(0 1 0) CaTi₂N₃ surface in Immm, slab thickness = 4.1 Å | DFT-r2SCAN | surface energy σ: 1.4 J m-2